Calculated properties

Compound	Functional	Work of separation W<sub>sep</sub> [J/m²]	Minimum distance across the interface d<sub>min</sub> [Å]	Interface dipole potential [eV]
LiCoO₂(101̄4)/InP(110)	r2SCAN+rVV10	1.01	2.22	-0.152